* Sc$_2$TiNb$_3$Mo$_3$Ga$_3$ [Cmm2]: r²SCAN volume 17 Å³/atom
* zinc-blende GeC: GGA-PBEsol volume 12 Å³/atom